Simulation summary

- amorphous SiO2 film surface with an areal OH density of 4.1/nm², reaction O-H* + MoO2Cl2 → O-MoO2Cl* + HCl at a full inhibitor layer of pyridine (bound by pyridine → pyridine*; 2.1 per nm²), 1.45 nm² cell, gas at 10 Pa: transition-state theory on r2SCAN+rVV10 (remark: not checked against measurements; one patch of a glass that a learned potential made; the slab has a lower form; with estimated vibrations) log10 of the net rate per site in s⁻¹ at 250 °C, for this reaction in the absence of competing ones 0.3, log10 of the net rate per site in s⁻¹ at 400 °C, for this reaction in the absence of competing ones 0.2, log10 of the net rate per site in s⁻¹ at 550 °C, for this reaction in the absence of competing ones 0.2